Task: estimate the r²SCAN result for wz-ZnO with a cation-site Be concentration of 8.33% (zero stress, one Zn44Be4O48 special quasirandom structure (SQS)) (remark: not checked against measurements).
Answer: lattice constant a 3.188 Å and lattice constant c 5.138 Å

Task: estimate the PBEsol result for wurtzite GaN with Ca on 33.3% of the cation sites and Nb on 16.7% of the cation sites (stress-free, one quasi-random Ga24Ca16Nb8N48 cell) (remark: not checked against measurements).
Answer: lattice constant a 3.461 Å and lattice constant c 5.326 Å

Q: What does LDA give for polar orthorhombic (Pca21) ZrO2 with Ga on 3.12% of the cation sites and F on 1.56% of the anion sites (zero stress, one Zr31GaO63F special quasirandom structure (SQS)) (remark: not checked against measurements)?
A: The lattice constant a is 5.214 Å, the lattice constant b is 5.012 Å and the lattice constant c is 5.028 Å.

Task: estimate the PBEsol result for Sc- and W-codoped o-HfO2 (Pca2₁), Sc at 6.25% and W at 3.12% of the cation sublattice (zero stress, one Hf29Sc2WO64 special quasirandom structure (SQS)) (remark: not checked against measurements).
Answer: lattice constant a 5.225 Å, lattice constant b 5.008 Å and lattice constant c 5.037 Å

Q: What does r2SCAN+rVV10 give for wurtzite GaN with In on 33.3% of the cation sites ((0001) film at +3% biaxial strain, one quasi-random Ga32In16N48 cell) (remark: not checked against measurements)?
A: The lattice constant a is 3.394 Å and the lattice constant c is 5.250 Å.

Q: What does r²SCAN give for (Mg, Ta)-codoped w-AlN with Mg on 16.7% and Ta on 8.33% of cation sites ((0001) thin film under +2% biaxial strain, one quasirandom Al36Mg8Ta4N48 supercell) (remark: not checked against measurements)?
A: The lattice constant a is 3.247 Å and the lattice constant c is 4.949 Å.

Task: estimate the r²SCAN result for Ti,C-codoped wurtzite Al0.67Sc0.33N with 8.33% of the cation sites occupied by Ti and 8.33% of the anion sites by C (zero stress, one Al28Sc16Ti4C4N44 special quasirandom structure (SQS)) (remark: not checked against measurements).
Answer: lattice constant a 3.307 Å and lattice constant c 4.964 Å

Q: What does LDA give for wurtzite Ga0.75Sc0.25N with Y on 2.08% of the cation sites (stress-free, one quasi-random Ga35Sc12YN48 cell) (remark: not checked against measurements)?
A: The lattice constant a is 3.251 Å and the lattice constant c is 5.157 Å.